DFT results

* tetragonal InCuSb (space group P4/nmm): r²SCAN resistivity at 300 K 10.9 μΩ cm
* cubic CoIrZrMg (space group F4̄3m), (110)-plane biaxial strain: -1.5%: LDA density of states within about 0.2 eV of the Fermi level 0.358 states/eV per atom, mean Fermi velocity 3.333 10⁵ m/s
* orthorhombic PdPtZr₂ (space group Cmmm): LDA volume 17.6 Å³ per atom
* orthorhombic Al₄Re₃MnY₂C₂ (space group Fmmm): r²SCAN volume 15.7 Å³ per atom
* LaRh2GeP (space group I4mm): optB88-vdW volume 17.9 Å³ per atom
* orthorhombic Au₅Nb (space group Cmmm): TM density of states within about 0.2 eV of the Fermi level 0.862 states/eV per atom
* rhombohedral ordered Rb₀.₈K₀.₂H (space group R3̄m), (0001)-plane biaxial strain: -3%: DSH theoretical smallest direct gap 5.835 eV
* tetragonal AlCd₂KS₄ (space group I4̄2m): GGA-PBEsol mean electron mass 0.18 electron masses
* tetragonal AlAu₅Li (space group P4/mmm): LDA density of states within about 0.2 eV of the Fermi level 0.304 states/eV per atom
* monoclinic CdLiNaO₂ (space group C2/m): r²SCAN volume 12.8 Å³ per atom
* trigonal Mo₂WTaS₈ (space group P3m1): LAK theoretical band gap 0.00 eV
* orthorhombic Al₂In₃P₃As₂ (space group Imm2), (001)-plane biaxial strain: -2%: r²SCAN (remark: without LO-TO splitting) top optical phonon 431 cm⁻¹
* tetragonal W₂B (space group I4/mcm), (110)-plane biaxial strain: -0.75%: r²SCAN theoretical band gap 0.00 eV [experimental value: unstrained W2B (I4/mcm): band gap 0 eV (a metal, no gap)]
* orthorhombic Pt₄CrHf (space group Pmmm), in the unit cell of HfMoPt₄: WC net moment 0.34 μB per atom
* rhombohedral MgLiSeI (space group R3m): r²SCAN hole mass (harmonic mean over directions) 0.708 m_e
* rhombohedral AgLi₄I₅ (space group R3m): vdW-DF-C09 volume 33.2 Å³ per atom